At the r2SCAN+U level, CoLu₂BaO₅ [Pnma, no. 62] shows a d_NN(Co–O) of 2.00 angstrom, a d_NN(Lu–O) of 2.26 angstrom and a d_NN(Ba–O) of 2.70 angstrom. At the DFT-r2SCAN level, Ba6Pd2Ag [P-31m] shows a d_NN(Ba–Pd) of 3.18 angstrom and a d_NN(Ba–Ag) of 3.42 angstrom. According to r2SCAN+U, Sn₂Ti₃Ni₃Li₄O₁₆ [P1, no. 1] has a d_NN(Li–O) of 1.78 angstrom, a d_NN(Ni–O) of 1.85 angstrom, a d_NN(Ti–O) of 1.92 angstrom and a d_NN(Sn–O) of 2.02 angstrom. According to DFT-r2SCAN, BaMg6Zn6 [Immm] has a NN Zn–Zn separation of 2.69 angstrom, a d_NN(Mg–Zn) of 2.83 angstrom, a NN Mg–Mg separation of 2.85 angstrom and a d_NN(Ba–Mg) of 3.36 angstrom.